| crystal | symmetry | functional | result |
|---|---|---|---|
| CdPbP2 | I-42d | DFT-r2SCAN | cell volume per atom 27 Å3/atom |
| ZrTaRu | I4mm | DFT-PBEsol | lowest optical phonon frequency at Γ (imaginary shown as negative) 148.6 cm^-1 |